[r2SCAN] Li6WO6 (space group R-3), non-spin-polarized: crystal density = 4.37 g/cm3, cohesive energy of the solid = 4.96 eV atom⁻¹
[r2SCAN] SnW2O8 (space group P2/c): crystal density = 7.54 g/cm3, E_hull (compound itself excluded from the hull) = 67 meV atom⁻¹, cohesive energy of the solid = 5.94 eV atom⁻¹
[Boltzmann equation in r2SCAN+D4] Ge3Te4 (space group R-3m) (remark: without scattering by electrons; metallic, and in good metals electrons carry most of the heat; the lattice part leaves out scattering by electrons, so may be too high): Wiedemann–Franz estimate of the electron thermal conductivity in r2SCAN at 300 K = 10.00 W/mK, average κL at 300 K (BTE, r2SCAN) = 1.69 W/mK, lowest directional κL at 300 K (r2SCAN, phonon BTE) = 0.49 W/mK, lattice thermal conductivity anisotropy κ_max/κ_min at 300 K (dispersion-corrected r2SCAN) = 4.68
[r2SCANh] SrTa2O6 (space group Pnma): high-frequency dielectric constant ε∞ = 4.26, lowest optical phonon frequency at Γ = 44 cm-1, highest optical phonon frequency for q → 0 including the nonanalytic term = 925 cm-1
[HSE06] Cu2Ta4O11 (space group C2/c): calculated smallest direct band-gap energy Eg,dir = 2.84 eV, calculated Eg^SOC = 2.55 eV, crystal density = 8.19 g/cm3, E_hull (compound itself excluded from the hull) = 20 meV atom⁻¹
[r2SCAN+rVV10] La2In3Bi3 (space group Pmmm): mean interband contribution to Im ε between 800 and 2500 nm = 56.2, mean absorption cross section per unit volume of a small sphere in water at wavelengths from 700 to 1350 nm = 3.03 μm² per μm³, mean absorption cross section per unit volume of a small sphere in water at wavelengths from 400 to 700 nm = 15.8 μm² per μm³
[vdW-DF-cx] Bi3Sb (space group R3m): magnetic moment = 0.0 μ_B/atom
[r2SCAN+rVV10] ZnBe2S3 (space group Fdd2): cell volume per atom = 16 Å^3/atom
[r2SCAN0] Na2O2 (space group P-62m): high-frequency dielectric constant ε∞ = 2.23, lowest optical phonon frequency at Γ = 166 cm-1, highest optical phonon frequency for q → 0 including the nonanalytic term = 944 cm-1
[r2SCAN+rVV10, quasi-harmonic to first order] LiRhAl3 (space group Cmcm): average linear CTE at 300 K (r2SCAN) = 12.2 ppm/°C, average linear thermal expansion coefficient from 300 to 1000 K calculated with r2SCAN = 13.5 ppm/°C, average Grüneisen parameter at 300 K (r2SCAN) = 1.73, r2SCAN thermal pressure coefficient at 300 K = 4.44 MPa/K
[r2SCAN with the gap of VASP's r2SCAN, with independent particles] Sr2CuIrO6 (space group I4/m), gap: own: absorber thickness for OD = 3 at λ = 193 nm = 175 nm, film n at 193 nm = 1.62, imaginary part of the film's refractive index at 193 nm = 0.61
[r2SCAN] K3Ta3O6(BO3)2 (space group P-62m): κL along the highest-κ direction at 300 K (r2SCAN, BTE) = 4.20 W/mK
[r2SCAN] YPt2Au3 (space group P-62m): cell volume per atom = 19 Å^3/atom
[AMSET without the carriers' screening of phonons (r2SCAN's bands fitted to HSE06's, with spin-orbit coupling)] La3AlTe6 (space group Cmc2_1): AMSET electron drift mobility at T = 900 K = 6 cm²/Vs, maximum n-type power factor at 900 K (AMSET) = 4.9 μW/(cm K²), n-type Seebeck coefficient S (10¹⁹ cm⁻³, 900 K, AMSET) = -422 μV/K, ZT at optimal n-type doping (T = 900 K, assumed κL) = 0.38, electron drift mobility along the second-best axis at T = 900 K from AMSET = 3 cm²/Vs, intrinsic electron–polar-phonon scattering rate at 900 K = 330.5 per ps
[strained cells' levels (r2SCAN, without spin-orbit coupling)] HgBeSe2 (space group I-42d), temperature: 300, bands: hse06, carriers: electrons, doping: 19: deformation potential Ξ of the conduction band = 4.9 eV
[r2SCAN] zinc-blende BeS (space group F-43m), (110) surface: specific surface energy = 0.7 J/m^2
[AMSET, without screening, in r2SCAN with spin-orbit coupling] δ-Lu6UO12, temperature: 900, carriers: electrons, doping: 19: n-type Seebeck coefficient S (10¹⁹ cm⁻³, 900 K, AMSET) = -576 μV/K
[isotropic Eliashberg theory in PBEsol, with spin-orbit coupling] Na4Sn (space group I4/m): superconducting critical temperature Tc (isotropic Migdal–Eliashberg, SOC included) = 0.0 K
[r2SCAN] Tm3Pt (space group Pnma): cell volume per atom = 26 Å^3/atom
[r2SCAN+U] Ba3FeNb2O9 (space group C2/m): crystal density = 6.36 g/cm3
[HSE06+D3] NbBr2Cl2 (space group Immm): E_f = -1.2 eV atom⁻¹
[r2SCAN] CaAg3Ga2(130) (space group Cmmm): E_vac − EF = 3.9 eV
[r2SCAN] Al4SiO7 (space group Pmn2_1): crystal density = 2.62 g/cm3, E_hull (compound itself excluded from the hull) = 300 meV atom⁻¹, cohesive energy of the solid = 6.08 eV atom⁻¹
[r2SCAN] Th2S3-type Ti2O3(101): specific surface energy = 1.5 J/m^2